First-principles data

[r2SCAN+rVV10] amorphous SiO2 terminated with free OH groups at 1.4 per nm², etch step (*O)Si(OH)3 + H2O(g) + H2O(g) → *OH + H2O(g) + Si(OH)4(g) (H2O breaking the last Si-O back bond, with a second H2O as the proton's relay; once the site has reacted with 2 H2O), at the Si that starts bonded to O at 1.62, O at 1.62, O at 1.63 and O at 1.64 Å, whose 1.64 Å bond breaks, 1.45 nm² cell (remark: one patch of a glass that a learned potential made; one site of one small amorphous model; the surface is metastable, as it has a lower form): lower bound for the imaginary wavenumber at the transition state = 531 1/cm